{"formula": "Hf3TiCN3", "sg": "P4mm", "xc": "MACE-MPA-0 (machine-learned potential)", "volume per atom [Å3/atom]": 11.4}
{"formula": "AuIn", "sg": "P4/mmm", "xc": "PET-OMat-S (machine-learned potential)", "volume per atom [Å3/atom]": 21.4}